Relaxed structures from a DFT study of an ordered monolayer of the carboxylic acid C12H22O2 (R-COOH → RCOO* + H*, R = undec-10-enyl, H* on a surface anion) on bare monoclinic WO3(001)

They can include metastable forms, forms that only their symmetry keeps from distorting, and reference structures, such as a clean host or a free molecule. Many lattices were held, and may come from another functional. Learned potentials proposed many of the starting structures, and made any amorphous part.

A slab (24 C, 44 H, 52 O and 16 W atoms), relaxed in rev-vdW-DF2 with the first 32 atoms held:
136
Lattice="5.1873 5.2081 0 -5.2289 5.2081 0 0 0 54" pbc="T T F"
O -1.098 1.441 1.007
O -0.805 6.32 1
O -2.29 4.812 2.746
O 2.88 4.854 2.699
W -1.08 6.256 2.661
W 4.048 6.331 2.661
O -4.856 5.127 2.781
O -2.564 7.489 2.782
O 0.109 2.528 3.24
O 0.368 5.108 3.168
O 2.628 7.508 3.171
O 0.051 7.768 3.194
W 1.564 3.659 3.407
W -3.744 3.763 3.408
O 4.067 5.947 4.964
O -1.424 6.228 4.975
O 1.916 3.687 5.095
O -3.694 4.072 5.104
W -1.072 1.102 6.664
O 0.459 2.131 6.727
O -2.209 2.538 6.728
O 0.05 4.708 6.725
W -1.014 6.202 6.665
O 0.395 7.387 6.666
O 2.626 5.152 7.223
O -2.19 7.699 7.233
O -0.018 9.959 7.222
W 1.601 3.622 7.293
W -3.709 3.694 7.293
O -2.533 5.107 7.284
O -0.984 1.367 8.868
O -0.675 6.237 8.857
O 1.2 3.584 9.012
O 1.488 8.479 9.005
O -2.044 4.61 10.646
O 3.124 4.64 10.562
W -1.031 6.183 10.595
W 4.187 6.17 10.593
O -2.569 7.249 10.641
O -4.649 5.139 10.721
O 2.64 7.222 11.047
O 0.548 5.153 11.119
O 0.006 7.749 11.128
O 0.065 2.498 11.198
W 1.576 3.586 11.169
W 1.576 8.77 11.17
O 4.104 5.875 12.778
O -1.329 6.118 12.792
O 1.987 3.559 12.888
O -3.468 3.81 12.912
O 0.089 4.502 14.548
W 4.279 6.049 14.524
W -0.947 6.077 14.516
O 0.588 7.136 14.549
O 0.628 1.9 14.578
O -1.985 2.419 14.805
O 0.049 9.693 14.84
O 2.689 5.06 15.048
O -2.012 7.625 15.042
W 1.664 3.481 15.084
O -2.486 5.037 15.101
W 1.663 8.678 15.111
O -0.548 5.986 16.725
O -0.697 0.943 16.788
O 1.307 3.436 16.806
O 1.452 8.506 16.85
H 0.186 9.247 17.549
H -2.938 6.494 17.558
H 0.247 4.06 17.745
C -1.107 5.439 17.705
C 4.008 5.424 17.685
H 2.055 6.211 17.688
O -0.642 9.515 18.085
O -0.547 4.41 18.306
C -2.389 5.91 18.312
C 2.756 5.777 18.421
H -2.981 5.022 18.588
H 2.319 4.863 18.851
H -1.638 2.472 19.102
H 1.178 2.556 19.348
H -1.517 7.641 19.291
H 1.067 7.699 19.377
C 3.022 6.812 19.531
C -2.145 6.777 19.564
C 1.76 2.064 20.149
C 1.711 7.273 20.168
H -1.588 6.193 20.32
H 3.687 6.372 20.299
H 1.152 1.198 20.479
H 1.165 6.399 20.574
H -2.656 3.935 20.892
H 2.609 3.866 20.998
H 0.11 4.13 21.007
H 0.047 9.359 21.004
C 1.947 3.036 21.314
C 1.914 8.307 21.275
C 0.63 3.611 21.836
C 0.597 8.856 21.825
H 2.483 2.525 22.138
H -0.041 2.782 22.137
H 2.5 7.854 22.098
H -0.048 8.014 22.145
H -0.954 5.759 22.597
H 4.217 5.774 22.601
H -3.715 5.429 22.698
H 1.525 5.369 22.732
C -4.414 4.622 22.992
C 0.805 4.574 23.012
C -0.509 5.218 23.456
C 4.682 5.238 23.454
H -1.238 4.428 23.719
H 3.971 4.433 23.721
H -3.932 4.099 23.842
H 1.264 4.041 23.868
H -2.122 2.12 24.111
H -2.107 7.328 24.12
H 0.361 1.789 24.377
H 0.371 6.973 24.373
C -0.366 0.994 24.632
C -0.361 6.183 24.632
C -1.693 6.836 25.025
C 3.482 6.844 25.019
H -2.424 6.06 25.316
H 2.758 6.062 25.312
H 0.056 0.463 25.506
H 0.061 5.651 25.506
H -0.802 3.413 25.978
H -0.773 8.603 25.986
C -1.594 2.662 26.107
C -1.569 7.855 26.116
C -2.376 2.723 27.188
C -2.341 7.915 27.204
H -3.142 7.188 27.375
H 2.014 7.2 27.358
H -2.25 3.502 27.943
H 3.024 3.48 27.963

A slab (24 C, 44 H, 52 O and 16 W atoms), relaxed in rev-vdW-DF2 with the first 32 atoms held:
136
Lattice="5.1873 5.2081 0 -5.2289 5.2081 0 0 0 54" pbc="T T F"
O -1.098 1.441 1.007
O -0.805 6.32 1
O -2.29 4.812 2.746
O 2.88 4.854 2.699
W -1.08 6.256 2.661
W 4.048 6.331 2.661
O -4.856 5.127 2.781
O -2.564 7.489 2.782
O 0.109 2.528 3.24
O 0.368 5.108 3.168
O 2.628 7.508 3.171
O 0.051 7.768 3.194
W 1.564 3.659 3.407
W -3.744 3.763 3.408
O 4.067 5.947 4.964
O -1.424 6.228 4.975
O 1.916 3.687 5.095
O -3.694 4.072 5.104
W -1.072 1.102 6.664
O 0.459 2.131 6.727
O -2.209 2.538 6.728
O 0.05 4.708 6.725
W -1.014 6.202 6.665
O 0.395 7.387 6.666
O 2.626 5.152 7.223
O -2.19 7.699 7.233
O -0.018 9.959 7.222
W 1.601 3.622 7.293
W -3.709 3.694 7.293
O -2.533 5.107 7.284
O -0.984 1.367 8.868
O -0.675 6.237 8.857
O 1.218 3.563 9.015
O 1.51 8.454 9
O -2.022 4.6 10.636
O 3.15 4.642 10.56
O -4.615 5.132 10.643
W -0.998 6.164 10.598
W 4.232 6.157 10.593
O -2.539 7.243 10.704
O 0.585 5.158 11.057
O 2.682 7.226 11.123
O 0.03 7.745 11.127
O 0.093 2.495 11.203
W 1.606 3.582 11.165
W 1.601 8.756 11.166
O 4.258 5.776 12.776
O -1.205 6.017 12.789
O 1.964 3.649 12.892
O -3.523 3.899 12.898
W -0.846 0.926 14.505
O -1.935 2.471 14.527
W -0.895 6.128 14.523
O 0.654 7.164 14.53
O 0.704 1.947 14.565
O 0.155 4.543 14.765
O -1.927 7.685 14.85
O 0.129 9.764 15.037
W -3.479 3.517 15.076
W 1.741 3.542 15.096
O -2.419 5.071 15.098
O 2.77 5.109 15.065
O -0.837 1.311 16.716
O 1.622 3.279 16.832
O -0.682 6.239 16.784
O 1.769 8.33 16.79
H -2.835 7.239 17.48
H -0.288 9.381 17.549
C -1.442 5.824 17.69
C 3.811 5.956 17.699
H 2.406 7.278 17.739
H -0.969 3.781 17.774
O -2.563 6.425 18.036
C 4.304 4.676 18.291
O 2.775 6.495 18.301
H 3.425 4.044 18.501
C -1.139 4.6 18.495
H 1.003 4.732 18.721
H -2.02 4.357 19.109
H 0.983 8.28 19.313
C 0.117 4.735 19.373
H -4.477 5.574 19.411
C -0.135 10.097 19.599
H -0.171 2.652 19.901
H 0.116 5.701 19.908
C 0.388 8.756 20.113
H 2.215 2.907 20.165
H -0.47 8.08 20.297
C 0.181 3.584 20.382
H 4.441 5.363 20.354
C 1.577 3.341 20.958
H 2.421 7.096 20.963
H -0.534 3.785 21.205
H 2.043 4.304 21.24
H -3.126 4.361 21.232
C 1.232 8.85 21.384
H -1.825 6.538 21.774
C 1.798 7.488 21.791
H 0.961 6.772 21.905
H 0.937 1.523 21.952
C 1.568 2.407 22.171
H 0.618 9.263 22.209
H 3.773 5.727 22.613
C -2.267 7.146 22.59
H -1.605 8.027 22.706
H 1.083 2.923 23.024
H -1.725 2.992 22.994
C 2.614 7.493 23.082
C 3.137 6.102 23.44
H 2.28 5.402 23.509
H -0.401 5.267 23.567
H -2.905 5.446 23.773
C -2.263 6.341 23.889
H 1.985 7.87 23.913
C -0.864 5.914 24.338
H -0.218 6.81 24.418
H -0.161 9.436 24.374
H -0.366 1.478 24.679
C 3.925 6.044 24.748
H -2.729 6.946 24.692
H 3.44 3.97 25.036
C 4.341 4.611 25.114
H -1.438 4.235 25.6
H 3.305 6.46 25.566
C -0.871 5.178 25.686
H 1.514 8.743 26.02
C 0.5 4.898 26.222
H 1.155 5.775 26.325
H -1.418 5.81 26.415
H 0.333 2.801 26.513
C -0.321 9.693 26.495
C 0.958 3.697 26.588
C 0.858 9.144 26.8
H 1.962 3.561 26.995
H 4.281 4.882 27.305
H 1.215 9.074 27.829

A slab (24 C, 44 H, 52 O and 16 W atoms), relaxed in rev-vdW-DF2 with the first 32 atoms held:
136
Lattice="5.1873 5.2081 0 -5.2289 5.2081 0 0 0 54" pbc="T T F"
O -1.098 1.441 1.007
O -0.805 6.32 1
O -2.29 4.812 2.746
O 2.88 4.854 2.699
W -1.08 6.256 2.661
W 4.048 6.331 2.661
O -4.856 5.127 2.781
O -2.564 7.489 2.782
O 0.109 2.528 3.24
O 0.368 5.108 3.168
O 2.628 7.508 3.171
O 0.051 7.768 3.194
W 1.564 3.659 3.407
W -3.744 3.763 3.408
O 4.067 5.947 4.964
O -1.424 6.228 4.975
O 1.916 3.687 5.095
O -3.694 4.072 5.104
W -1.072 1.102 6.664
O 0.459 2.131 6.727
O -2.209 2.538 6.728
O 0.05 4.708 6.725
W -1.014 6.202 6.665
O 0.395 7.387 6.666
O 2.626 5.152 7.223
O -2.19 7.699 7.233
O -0.018 9.959 7.222
W 1.601 3.622 7.293
W -3.709 3.694 7.293
O -2.533 5.107 7.284
O -0.984 1.367 8.868
O -0.675 6.237 8.857
O 1.188 3.581 9.01
O 1.504 8.442 8.999
O 3.109 4.647 10.532
O -2.04 4.6 10.611
O -4.632 5.106 10.626
W 4.228 6.134 10.587
W -1.044 6.179 10.587
O -2.559 7.259 10.627
O 0.531 5.144 11.129
O 2.681 7.22 11.127
O 0.024 7.73 11.146
O 0.09 2.465 11.22
W 1.573 3.593 11.167
W 1.601 8.735 11.16
O 4.221 5.698 12.749
O -1.395 6.093 12.773
O 2.017 3.593 12.876
O -3.487 3.919 12.886
O 0.576 7.202 14.396
O 0.659 1.942 14.468
O -1.951 2.394 14.501
W 4.337 6.004 14.489
W -0.939 6.158 14.471
O 0.131 4.587 14.59
W -3.403 3.464 15.038
O -2.012 7.611 15.046
O 0.163 9.741 14.987
W 1.63 3.501 15.083
O 2.751 5.036 15.061
O -2.36 4.998 15.211
O -0.696 1.268 16.607
O 1.671 8.133 16.705
O 1.254 3.389 16.79
O -0.338 6.38 16.872
H 0.438 7.04 16.87
H -3.007 5.914 17.366
H 2.313 5.494 17.529
C -1.172 1.471 17.745
H 0.049 2.902 17.916
C -1.166 6.791 17.919
H -1.909 4.818 18.184
C -2.294 5.854 18.209
C 2.994 5.781 18.346
O -0.686 2.466 18.466
O -0.901 7.81 18.528
H 3.541 4.842 18.578
H -4.624 4.806 19.099
H 0.596 4.888 19.187
H 1.643 7.168 19.319
H 1.708 1.92 19.454
C -2.987 6.165 19.535
C 2.217 6.259 19.569
C -3.95 5.053 19.94
C 1.274 5.143 20.025
H -3.37 4.127 20.122
H 1.867 4.227 20.215
H -2.229 6.307 20.325
H 2.909 6.528 20.386
H -1.061 3.971 20.817
H -1.061 9.06 20.802
H -0.181 1.058 20.981
H -0.19 6.352 21.066
C -4.771 5.385 21.186
C 0.439 5.464 21.262
C -0.44 9.415 21.646
C -0.431 4.277 21.675
H 0.225 3.409 21.883
H 0.228 8.566 21.893
H -4.091 5.689 22.005
H 1.108 5.74 22.098
H 2.494 2.914 22.381
H -2.723 2.956 22.39
H 3.201 5.328 22.604
H -2.017 5.366 22.672
C 3.888 4.496 22.847
C -1.328 4.528 22.887
C -2.131 3.284 23.268
C 3.083 3.262 23.254
H -1.432 2.454 23.487
H -1.447 7.645 23.492
H 4.495 4.846 23.705
H -0.716 4.854 23.751
H 0.836 1.859 23.871
H 0.816 7.071 23.884
H -3.793 4.281 24.236
H 1.421 4.278 24.208
C 2.14 3.47 24.438
C -3.07 3.474 24.458
C 1.374 2.186 24.785
C 1.356 7.394 24.798
H -3.14 6.588 25.031
H 2.072 6.588 25.04
H -2.497 3.81 25.343
H 2.711 3.81 25.323
H -0.299 3.199 25.816
H -0.32 8.401 25.831
C 0.386 2.345 25.9
C 0.368 7.548 25.914
C 0.286 1.534 26.957
C 0.27 6.737 26.971
H -4.276 5.884 27.082
H 0.939 5.88 27.096
H -0.463 1.697 27.735
H -0.48 6.898 27.749

A slab (12 C, 22 H, 50 O and 16 W atoms), relaxed in rev-vdW-DF2 with the first 32 atoms held:
100
Lattice="5.1873 5.2081 0 -5.2289 5.2081 0 0 0 54" pbc="T T F"
O -1.098 1.441 1.007
O -0.805 6.32 1
O -2.29 4.812 2.746
O 2.88 4.854 2.699
W -1.08 6.256 2.661
W 4.048 6.331 2.661
O -4.856 5.127 2.781
O -2.564 7.489 2.782
O 0.109 2.528 3.24
O 0.368 5.108 3.168
O 2.628 7.508 3.171
O 0.051 7.768 3.194
W 1.564 3.659 3.407
W -3.744 3.763 3.408
O 4.067 5.947 4.964
O -1.424 6.228 4.975
O 1.916 3.687 5.095
O -3.694 4.072 5.104
W -1.072 1.102 6.664
O 0.459 2.131 6.727
O -2.209 2.538 6.728
O 0.05 4.708 6.725
W -1.014 6.202 6.665
O 0.395 7.387 6.666
O 2.626 5.152 7.223
O -2.19 7.699 7.233
O -0.018 9.959 7.222
W 1.601 3.622 7.293
W -3.709 3.694 7.293
O -2.533 5.107 7.284
O -0.984 1.367 8.868
O -0.675 6.237 8.857
O 1.202 3.578 9.012
O 1.512 8.441 8.999
O -2.033 4.6 10.621
O 3.118 4.649 10.558
O -4.624 5.104 10.613
W 4.242 6.133 10.576
W -1.026 6.174 10.596
O -2.547 7.258 10.651
O 0.542 5.137 11.13
O 2.698 7.22 11.146
O 0.037 7.728 11.143
O 0.095 2.459 11.218
W 1.586 3.583 11.191
W 1.613 8.734 11.169
O 4.27 5.675 12.74
O -1.359 6.091 12.787
O 1.993 3.576 12.906
O -3.508 3.921 12.893
W 4.222 6.093 14.438
W -1.024 6.208 14.519
O 2.711 7.21 14.544
O 0.084 7.718 14.473
O 0.106 2.399 14.626
O 0.504 5.06 14.593
O -2.054 4.635 15.069
O -4.722 5.068 15.121
O -2.52 7.26 15.053
W 1.625 8.746 15.085
W 1.579 3.595 15.185
O 3.121 4.729 15.22
O -0.602 6.337 16.648
O 1.578 8.32 16.782
O 1.195 3.6 16.868
H -3.274 5.669 17.496
C -0.521 6.172 17.881
H 0.942 7.387 17.924
H -1.388 4.293 18.256
H -0.371 9.945 18.27
C -2.929 5.793 18.535
O 0.412 6.799 18.569
C -1.466 5.321 18.656
H -3.003 6.871 18.765
H 2.575 3.941 19.135
H -0.374 0.964 19.309
C -0.112 10.315 19.283
H -3.513 3.915 19.418
C -3.793 4.981 19.499
H -1.153 5.307 19.708
H 0.325 3.196 20.018
C 2.827 4.311 20.148
H 2.44 5.346 20.194
H -0.521 8.477 20.331
C -0.888 9.521 20.336
H -3.543 5.27 20.538
H -1.939 2.26 20.791
C 0.594 3.489 21.051
H -2.758 7.621 21.128
C 2.112 3.459 21.198
H 0.242 4.529 21.181
H 4.58 4.713 21.34
C -1.628 2.57 21.799
H 0.251 1.557 21.943
C -0.15 2.585 22.044
H 2.392 3.811 22.209
H 1.557 8.11 22.424
C -2.568 2.922 22.68
H 0.059 2.906 23.079
H -2.308 3.24 23.694

A slab (12 C, 22 H, 50 O and 16 W atoms), relaxed in rev-vdW-DF2 with the first 32 atoms held:
100
Lattice="5.1873 5.2081 0 -5.2289 5.2081 0 0 0 54" pbc="T T F"
O -1.098 1.441 1.007
O -0.805 6.32 1
O -2.29 4.812 2.746
O 2.88 4.854 2.699
W -1.08 6.256 2.661
W 4.048 6.331 2.661
O -4.856 5.127 2.781
O -2.564 7.489 2.782
O 0.109 2.528 3.24
O 0.368 5.108 3.168
O 2.628 7.508 3.171
O 0.051 7.768 3.194
W 1.564 3.659 3.407
W -3.744 3.763 3.408
O 4.067 5.947 4.964
O -1.424 6.228 4.975
O 1.916 3.687 5.095
O -3.694 4.072 5.104
W -1.072 1.102 6.664
O 0.459 2.131 6.727
O -2.209 2.538 6.728
O 0.05 4.708 6.725
W -1.014 6.202 6.665
O 0.395 7.387 6.666
O 2.626 5.152 7.223
O -2.19 7.699 7.233
O -0.018 9.959 7.222
W 1.601 3.622 7.293
W -3.709 3.694 7.293
O -2.533 5.107 7.284
O -0.984 1.367 8.868
O -0.675 6.237 8.857
O 1.201 3.591 9.013
O 1.499 8.449 9.001
W -0.955 0.955 10.594
O -2.052 4.604 10.617
O 3.116 4.664 10.572
O -4.638 5.117 10.643
W -1.051 6.176 10.58
O -2.56 7.269 10.632
O 0.527 5.152 11.135
O 2.678 7.232 11.133
O 0.014 7.73 11.145
O 0.089 2.485 11.209
W 1.585 3.61 11.186
W 1.582 8.742 11.175
O -1.424 6.077 12.748
O 4.251 5.77 12.788
O 2 3.591 12.899
O -3.53 3.903 12.905
W -0.999 6.124 14.445
W -0.863 0.88 14.525
O -2.009 2.42 14.524
O 0.524 7.187 14.496
O 0.642 1.989 14.581
O 0.121 4.617 14.708
O 0.138 9.775 15.034
O 2.772 5.06 15.075
O -1.997 7.585 15.113
W 1.696 8.675 15.092
W 1.669 3.541 15.179
O -2.393 5.008 15.205
O -0.819 1.288 16.689
O 1.672 8.209 16.78
O 1.386 3.464 16.877
H -3.611 5.544 17.552
H 2.475 7.296 17.805
C -1.073 1.073 17.892
H -1.334 4.602 18.336
O 3.033 6.757 18.47
H -0.409 9.621 18.526
C -3.906 5.766 18.59
H 1.518 1.633 18.745
C -0.172 0.268 18.774
H 0.964 3.812 19.23
C -1.576 4.994 19.344
H -1.235 6.048 19.357
H -3.414 3.875 19.517
C -3.086 4.93 19.57
H 4.704 5.623 19.819
C 0.703 4.215 20.224
H 1.06 5.263 20.224
H -1.936 8.354 20.234
H -1.176 3.152 20.398
C -0.813 4.198 20.404
H -3.31 5.26 20.603
C 2.955 3.542 21.21
H 3.229 4.614 21.22
H 1.134 2.366 21.274
C 1.436 3.432 21.314
H -1.068 4.6 21.405
H 1.964 7.574 22.222
H 0.267 9.327 22.24
H 1.116 3.797 22.31
H 0.64 6.266 22.324
H -1.73 6.951 22.318
C 0.901 7.327 22.274
C -1.52 8.036 22.341
C -0.041 8.273 22.284
H -1.911 8.414 23.307

A slab (12 C, 22 H, 50 O and 16 W atoms), relaxed in rev-vdW-DF2 with the first 32 atoms held:
100
Lattice="5.1873 5.2081 0 -5.2289 5.2081 0 0 0 54" pbc="T T F"
O -1.098 1.441 1.007
O -0.805 6.32 1
O -2.29 4.812 2.746
O 2.88 4.854 2.699
W -1.08 6.256 2.661
W 4.048 6.331 2.661
O -4.856 5.127 2.781
O -2.564 7.489 2.782
O 0.109 2.528 3.24
O 0.368 5.108 3.168
O 2.628 7.508 3.171
O 0.051 7.768 3.194
W 1.564 3.659 3.407
W -3.744 3.763 3.408
O 4.067 5.947 4.964
O -1.424 6.228 4.975
O 1.916 3.687 5.095
O -3.694 4.072 5.104
W -1.072 1.102 6.664
O 0.459 2.131 6.727
O -2.209 2.538 6.728
O 0.05 4.708 6.725
W -1.014 6.202 6.665
O 0.395 7.387 6.666
O 2.626 5.152 7.223
O -2.19 7.699 7.233
O -0.018 9.959 7.222
W 1.601 3.622 7.293
W -3.709 3.694 7.293
O -2.533 5.107 7.284
O -0.984 1.367 8.868
O -0.675 6.237 8.857
O 1.203 3.59 9.013
O 1.499 8.45 9.001
W -0.955 0.955 10.594
O -2.052 4.605 10.618
O 3.117 4.664 10.573
O -4.638 5.117 10.643
W -1.048 6.175 10.58
O -2.558 7.269 10.637
O 0.529 5.153 11.132
O 2.679 7.233 11.134
O 0.015 7.73 11.145
O 0.09 2.485 11.209
W 1.587 3.608 11.189
W 1.582 8.743 11.177
O 4.256 5.768 12.791
O -1.417 6.076 12.754
O 2 3.592 12.902
O -3.532 3.907 12.906
W -0.863 0.886 14.527
O -2.013 2.422 14.516
W -0.996 6.126 14.451
O 0.524 7.193 14.501
O 0.642 1.994 14.586
O 0.125 4.621 14.719
O 0.141 9.782 15.044
O 2.774 5.062 15.079
O -1.996 7.586 15.117
W 1.698 8.679 15.098
W 1.672 3.542 15.187
O -2.391 5.01 15.211
O -0.84 1.312 16.685
O 1.677 8.207 16.783
O 1.395 3.462 16.885
H -3.62 5.574 17.558
H 2.451 7.258 17.81
C 4.077 6.229 17.869
H -1.368 4.613 18.34
H -0.409 9.538 18.357
O 2.992 6.682 18.459
C -3.959 5.728 18.595
C 4.967 5.372 18.708
H 1.416 1.592 18.812
H 0.925 3.808 19.233
C -1.629 4.97 19.357
H -1.307 6.029 19.406
H -3.449 3.816 19.468
C -3.14 4.873 19.56
H 4.621 5.415 19.751
C 0.653 4.192 20.232
H -1.974 8.367 20.243
H 0.999 5.242 20.252
H -1.216 3.106 20.366
C -0.864 4.155 20.401
H -3.386 5.164 20.6
C 2.904 3.527 21.226
H 1.096 2.329 21.252
C 1.385 3.397 21.314
H 3.166 4.601 21.265
H -1.129 4.528 21.411
H 1.052 3.741 22.314
H 0.611 6.264 22.303
H -1.766 6.914 22.288
C 0.858 7.33 22.287
H 1.918 7.593 22.255
C -1.573 8.001 22.345
C -0.098 8.262 22.313
H 0.195 9.321 22.304
H -1.982 8.344 23.316
